HgZnSeTe [R3m], neutral Te self-interstitial, supercell of 28 atoms by WC -> calculated widest DOS gap near the Fermi level E_F 0.579 eV, calculated E_LUMO − E_HOMO 0.579 eV
GeC3O8 [C2], Ga-for-C substitution (site 2 of 2), 1 of 6 replaced by r2SCANh -> calculated widest DOS gap near the Fermi level E_F 5.377 eV, calculated E_LUMO − E_HOMO 0.000 eV, net spin magnetisation per cell 1 μ_B, max. atomic spin moment m_s 0.206 μ_B
Ga5BP6 [P3m1], C substituting for P (site 3 of 6), 1 in 18 by MS2 -> calculated widest DOS gap near the Fermi level E_F 1.046 eV, calculated E_LUMO − E_HOMO 0.000 eV
magnesium telluride [P6422] by PBE0@PBE -> calculated widest DOS gap near the Fermi level E_F 3.140 eV, calculated E_LUMO − E_HOMO 3.140 eV; vs experiment: MgTe (phase not stated): band gap = 3.5 eV (approximate)